Calculated properties

Formula, Symmetry, Functional, Volume [Å³/atom]
Zn3Sb2Se6, I-43m, DFT (r2SCAN), 29
Sr3Au2Al2O5, I2_13, DFT (r2SCAN), 18